DFT results

[RPBE on r2SCAN+rVV10 geometries] one Pb atom on free-standing pristine monolayer h-BN (remark: the same calculation in r2SCAN+rVV10 missed its lab check): depth of the deepest binding site below the free-atom energy (positive if bound) = 0.02 eV, relative energy of the permeation transition state (reference: isolated atom) = 9.80 eV
[r²SCAN] aluminum arsenide (AlAs) (F-43m), pure shear stress on the (111) plane in the [11-2] direction (remark: this method missed its lab check; another distortion may set in much earlier): ideal shear strength τ_max (first peak of true stress vs. strain) = 6.80 GPa, ratio of ideal shear strength to shear modulus = 0.187
[PBEsol] S substituted for Ti at the (113) twin boundary in TiSi2 (C54 structure), 1.4 solute atoms nm⁻², cell setting with a shortest and c longest (remark: not checked against measurements): E_seg at the most stable site vs. the same site type in bulk TiSi2 (negative if bound) = -2.24 eV
[r2SCAN+rVV10] clean ruthenium (0001) surface, reaction Ru(EtCp)(NC4H4) → Ru(EtCp)* + NC4H4* (Ru(EtCp)(NC4H4) = (ethylcyclopentadienyl)(pyrrolyl)ruthenium), 1.01 nm² supercell (remark: crowded by its periodic images): Bader net atomic charge of the reacting N at the saddle point = -1.11 e
[r²SCAN] reduced-density amorphous InGaZnO4 (ρ = 4.75 g cm⁻³), 8 O atoms (those within 4 Å of the defect) at an O vacancy (charge +2; the missing O was bonded to 2 In and 1 Ga; nearest metals In at 2.2 Å, Ga at 2.3 Å, Zn at 2.8 Å and In at 3.3 Å) (remark: not checked against measurements; a learned potential made the glass; includes a lasting rearrangement of the glass; without the cell's charged background, about 0.2 eV higher per unit of positive charge): mean initial-state ΔE_B(O 1s) relative to the same atoms with no defect = 0.30 eV
[transition-state theory on PBE0-D3(BJ)] gas-phase reaction Ti(OiPr)4 + H2S → Ti(OiPr)3(SH) + iPrOH (remark: not checked against measurements; the saddle lies below the separated products; the barrier from the reactants' complex may be much higher): log10 k_eff (s⁻¹) per molecule at 100 Pa co-reactant pressure and 200 °C = -0.9, log10 k_eff (s⁻¹) per molecule at 100 Pa co-reactant pressure and 300 °C = -0.5, log10 k_eff (s⁻¹) per molecule at 100 Pa co-reactant pressure and 400 °C = -0.1
[r2SCAN+rVV10 on r2SCAN geometries] bare WC(0001), ending in W, recoil ejection of C from the surface, 0.88 nm² slab at 0 K, C launched along the outward normal from 1.35 Å below the top atom, 6 bonds to substrate W (remark: not checked against measurements; r2SCAN probably overstates the slab's magnetism): vertical dissociation energy for removing a neutral carbon atom at fixed geometry = 10.67 eV
[transition-state theory on r2SCAN+rVV10] amorphous SiO2 with 4.1 OH per nm², reaction O-H* + Ru(acac)3 → O-Ru(acac)2* + Hacac (Ru(acac)3 = tris(acetylacetonato)ruthenium) at a full inhibitor layer of acetic acid (bound by AcOH + OH* → C2H3O2* + H2O; 3.4 per nm²), less one molecule per cell,, 1.45 nm² cell, gas at 10 Pa (remark: not checked against measurements; from a constrained structure, not a true saddle; one patch of a glass that a learned potential made; the slab has a lower form; the top may be a constrained point on the way into the layer; with estimated vibrations): decadic logarithm of the reverse reaction rate constant, k in s⁻¹, at 250 °C = 4.6, log10 of the probability of reaction per gas-surface collision at 250 °C = -15.0
[a collision-limit estimate on r2SCAN-D4//PBE0-D3(BJ)] gas-phase reaction CH3 → CH2 + H (remark: not checked against measurements): log10 of the upper-bound first-order rate constant (s⁻¹) in the high-pressure limit at 200 °C = -33.4, log10 of the upper-bound first-order rate constant (s⁻¹) in the high-pressure limit at 300 °C = -24.6, log10 of the upper-bound first-order rate constant (s⁻¹) in the high-pressure limit at 400 °C = -18.5
[transition-state theory on HSE06-D3(BJ)//r2SCAN+rVV10] amorphous Al2O3 surface with an OH density of 7.2 nm⁻², reaction [C5H7O2]* + Mo(C6H6)2 → [C5H7O2]Mo(C6H6)* + C6H6 at a full inhibitor layer of acetylacetone (enol) (bound by Hacac + OH* → C5H7O2* + H2O; 3.6 per nm²), less one molecule per cell,, cell footprint 1.11 nm², gas pressure set to 10 Pa (remark: not checked against measurements; a lower path may exist; an unconfirmed saddle; one patch of a glass that a learned potential made; the slab has a lower form; with estimated vibrations): activation energy of the reaction from the adsorbed state, from the local Arrhenius slope at 250 °C = 2.56 eV, log10 k_fwd (k_fwd in s⁻¹, adsorbed reactant) at 250 °C = -11.2, decadic logarithm of the reverse reaction rate constant, k in s⁻¹, at 250 °C = -1.3
[B2GP-PLYP-D3(BJ)//ωB97X-D3(BJ)] gaseous GeF4(NH3), name: amminetetrafluorogermanium (remark: not checked against measurements): vertical IP = 13.37 eV, adiabatic ionization potential (cation consists of loosely bound fragments) = 10.33 eV, AEA (anion consists of loosely bound fragments) = 0.94 eV, anion vertical detachment energy (anion consists of loosely bound fragments) = 3.94 eV
[ωB97M(2)//PBE0-D3(BJ)] gas-phase reaction CH3CH(OH)CH2NCH2 → CH3CHCHNCH2 + H2O (remark: not checked against measurements): molar reaction enthalpy at 298 K = 43.6 kJ mol⁻¹
[r2SCAN molecular dynamics] bare GaAs(110), recoil ejection of As from the surface, kick 25° from the outward normal at a random open azimuth to the As atom, which has 3 As-Ga bonds to the surface and is outermost, 1.35 nm² cell at 0 K, one trajectory after a recoil of 9.215 eV: ΔPE at 12.41 fs = 0.89 eV, ΔPE at 24.53 fs = 2.31 eV, ΔPE at 38.1 fs = 3.63 eV, ΔPE at 56 fs = 4.40 eV, ΔPE at 75.51 fs = 4.79 eV, ΔPE at 96.64 fs = 5.12 eV
[rev-vdW-DF2] the reaction Al(N(CH3)2)3* → Al(N(CH3)2)2* + N(CH3)2* on Al/Rh-terminated RhAl(110) precovered with 12.4 F per nm², 1.77 nm² cell (remark: this method missed its lab check on clean surfaces' barriers; the layer has a lower arrangement that the search missed; the surface itself rearranges; the layer rearranges into a lower form than its reference; may include a further rebuilding of the surface; it binds differently on the clean surface): change in transition-state energy from the clean surface, with both energies relative to the gas = -0.27 eV
[r²SCAN] 3C-SiC crystal (F-43m) with 1.5×10²¹ phosphorus atoms per cubic centimeter incorporated on 3.12% of its silicon sites, periodically repeated neutral dopants, lattice constants fixed at the undoped r2SCAN values, no SOC (remark: not checked against measurements): Fermi-surface band velocity as a fraction of the undoped band's, corrected for folding by the dopant superlattice = 0.99, spectral weight of the band crossing E_F after unfolding = 97 %, fraction of the band's weight on phosphorus at the Fermi surface = 5.6 %, projected weight of the undoped band on the atom to be replaced, at the Fermi surface = 2.3 %
[ωB97M-V/C-PCM//B3LYP-D4 with no outer waters] formation of [Ce(C2O4)(H2O)6]⁺ from [Ce(H2O)8]³⁺ and C2O4²⁻ in aqueous solution with release of 2 H2O, ligand, in any protonation state: oxalate (remark: the same calculation in ωB97M-V/SMD missed its lab check): lg K for complex formation at 25 °C = 23.8
[ωB97X-D3(BJ)] the reactant complex of the gas-phase oxygen transfer Rh(acac) + N2O → RhO(acac) + N2, triplet; acac: acetylacetonate: N–O distance (bond broken in the reaction) = 1.18 angstrom, Mayer bond order for the nitrogen–oxygen bond that undergoes cleavage in the reaction = 1.83, Rh–O distance (bond formed in the reaction) = 4.33 angstrom, Mayer bond order of the Rh–O bond formed in the reaction = 0.04
[r2SCAN + T-matrix and Boltzmann transport] bixbyite indium oxide (Ia-3), Sn on the In site, In(S6) site, q = +1, without phonon-carrier scattering, n_def = 1e20 cm⁻³ (remark: this method missed its lab check on dopants that give free carriers; the defect's scattering is probably a little low): avg. phonon-defect relaxation rate 1/τ_def (f = 0.5 THz) = 0.0021 ns⁻¹, avg. phonon-defect relaxation rate 1/τ_def (f = 1 THz) = 0.031 ns⁻¹, avg. phonon-defect relaxation rate 1/τ_def (f = 1.5 THz) = 0.16 ns⁻¹, avg. phonon-defect relaxation rate 1/τ_def (f = 2 THz) = 0.51 ns⁻¹, avg. phonon-defect relaxation rate 1/τ_def (f = 3 THz) = 5.3 ns⁻¹, avg. phonon-defect relaxation rate 1/τ_def (f = 4 THz) = 12 ns⁻¹
[rev-vdW-DF2 on r2SCAN+rVV10 geometries] MgSiO3 (amorphous), reaction Si-O + H2O → Si-OH + H-O of one molecule with one Si-O bond, single representative site, bond length 1.61 Å, nearest neighbors 4 O for the attacked Si and 1 Si and 3 Mg for the leaving O, whose other bonds lie at 82°, 99° and 113° to the breaking bond (remark: not checked against measurements; a learned potential made the glass; other bonds change too; the search is unsure in glasses with a metal): energy of the pre-reaction complex relative to the gas-phase molecule and the bare glass = 0.30 eV
[ωB97X-D3(BJ)] gas-phase addition reaction of WO2Cl2 with BH3 giving WH(O)(BH2O)Cl2: Hirshfeld charge at the W center of the product = 0.73 e, Hirshfeld charge at the B center of the product = 0.24 e
[r2SCAN ΔSCF on r2SCAN+rVV10 geometries] β-Si3N4(0001) with 6.0 NH2 and 6.0 NH per nm², Mo atom (in Cl4Mo; bonded to 4 Cl, and to N of the surface) of the adsorbed product of the step N-H* + MoCl5 → N-MoCl4* + HCl, coverage 0.67 per nm² (remark: its lab check passed, but had no case like this; its calibration, in a metal, may not carry over; the product may have lower forms; about the mean of a spin-split line; functionals disagree widely; less sure for a transition metal in a compound): Mo 3d5/2 core-electron binding energy (CEBE) from the adsorbate-free substrate's vacuum level on a scale anchored to one measured line = 234.28 eV
[binary-encounter-Bethe (BEB) theory on Hartree-Fock orbitals with an ωB97M-V threshold] gaseous Co(SiCl3)(CO)4, name: tetracarbonyl(trichlorosilyl)cobalt (remark: not checked against measurements; its ionization threshold is unsure; Hartree-Fock's electronic state may differ from DFT's): total electron ionization cross section at 70 eV = 22.4 Å², total electron ionization cross section at 100 eV = 22.8 Å², total electron ionization cross section at 200 eV = 19.4 Å², total electron ionization cross section at 500 eV = 12.1 Å², total electron ionization cross section at 1000 eV = 7.56 Å²
[r2SCAN-D4/SMD//B3LYP-D4] SiF3-NHSiH3 + H2O reaction in aqueous solution (H2PO4⁻-assisted Si–N cleavage, silicon nitride cluster model), 3 extra explicit H2O, [etchant] = 1 M, associative pathway (remark: this method missed its lab check; the change with temperature is unreliable; ωB97M-V's Si-N barriers are far below those from measured etch rates): decadic logarithm of the Eyring–Polanyi rate per bond in s⁻¹ at 80 °C with etchant at 1 mol dm⁻³ = 6.3, decadic logarithm of the Eyring–Polanyi rate per bond in s⁻¹ at 160 °C with etchant at 1 mol dm⁻³ = 7.7
[rev-vdW-DF2] substitutional O at the Co site 3.0 Å below the Co/Si-terminated CoSi(100) surface, off-site relaxation of O (remark: this method missed its lab check on pure metals; run without spin, though it may be magnetic): solute segregation energy (zero at the corresponding site 4.3 Å deep, negative where this site is more stable) = -0.41 eV